{"compound": "Bi2Cs2O12RbTa3", "space_group": "P21/m, no. 11", "method": "r2SCAN+rVV10", "density [g/cm³]": 6.48, "energy above competing phases [meV/atom]": 71, "cohesive energy [eV/atom]": 5.77}
{"compound": "Bi4Ti3O12", "space_group": "I-43d", "observed": "Bi4Ti3O12 (phase not stated): density = 7.85 g/cm³ (298 K, orthorhombic crystals)", "method": "r²SCAN", "density [g/cm³]": 6.19, "energy above competing phases [meV/atom]": 35, "cohesive energy [eV/atom]": 5.25}
{"compound": "CaCr3Li4O12", "space_group": "I-4, no. 82", "method": "r²SCAN", "density [g/cm³]": 2.65, "energy above competing phases [meV/atom]": 80, "cohesive energy [eV/atom]": 4.83}
{"compound": "CaAl3", "space_group": "Cmcm", "method": "r²SCAN", "density [g/cm³]": 2.40, "energy above competing phases [meV/atom]": 75, "cohesive energy [eV/atom]": 3.41, "states at Fermi level [per eV per atom]": 0.48}
{"compound": "CrO4P", "space_group": "Pnma, no. 62", "method": "r²SCAN", "density [g/cm³]": 3.87, "energy above competing phases [meV/atom]": 14, "cohesive energy [eV/atom]": 5.45}
{"compound": "MnSiZr", "space_group": "P-62m, no. 189", "method": "r²SCAN", "density [g/cm³]": 5.92, "energy above competing phases [meV/atom]": 10, "cohesive energy [eV/atom]": 5.29, "states at Fermi level [per eV per atom]": 0.40}
{"compound": "rock-salt SnSe", "space_group": "Fm-3m", "observed": "SnSe (orthorhombic distorted rock salt, Pnma): density = 6.18 g/cm³ (300 K)", "method": "GGA-PBEsol", "density [g/cm³]": 6.24, "energy above competing phases [meV/atom]": -69, "states at Fermi level [per eV per atom]": 0.01}
{"compound": "InMgSbTe", "space_group": "Pmn21, no. 31", "method": "r2SCAN+rVV10", "density [g/cm³]": 4.71, "cohesive energy [eV/atom]": 3.00}
{"compound": "FeLa2NaO6", "space_group": "P21/c, no. 14", "method": "r2SCAN+rVV10", "density [g/cm³]": 6.13, "energy above competing phases [meV/atom]": -67, "cohesive energy [eV/atom]": 5.90}
{"compound": "Ca2Y2O5", "space_group": "R-3m", "method": "r2SCAN+rVV10", "density [g/cm³]": 4.54, "energy above competing phases [meV/atom]": 54, "cohesive energy [eV/atom]": 6.62}
{"compound": "TiNiRh2", "space_group": "P63/mmc", "method": "r²SCAN", "density [g/cm³]": 9.79, "energy above competing phases [meV/atom]": 37, "cohesive energy [eV/atom]": 5.63, "states at Fermi level [per eV per atom]": 0.81}
{"compound": "Al8Ni6Pt4TiZn", "space_group": "P-6m2, no. 187", "method": "r²SCAN", "density [g/cm³]": 9.09, "energy above competing phases [meV/atom]": 93, "cohesive energy [eV/atom]": 4.99, "states at Fermi level [per eV per atom]": 0.54}
{"compound": "Cu6Sn5Y3", "space_group": "Immm, no. 71", "method": "r²SCAN", "density [g/cm³]": 7.64, "energy above competing phases [meV/atom]": 20, "cohesive energy [eV/atom]": 4.13, "states at Fermi level [per eV per atom]": 0.26}
{"compound": "FeN5NiTh3", "space_group": "C2/m, no. 12", "method": "r2SCAN+rVV10", "density [g/cm³]": 10.73, "energy above competing phases [meV/atom]": 18, "cohesive energy [eV/atom]": 6.67, "states at Fermi level [per eV per atom]": 0.19}
{"compound": "CsBeSiH5", "space_group": "P21/c", "method": "r²SCAN", "density [g/cm³]": 2.00, "energy above competing phases [meV/atom]": 16, "cohesive energy [eV/atom]": 2.80}
{"compound": "BeP2Sn", "space_group": "P-3m1, no. 164", "method": "r2SCAN+rVV10", "density [g/cm³]": 3.84, "energy above competing phases [meV/atom]": 269, "cohesive energy [eV/atom]": 3.64, "states at Fermi level [per eV per atom]": 0.14}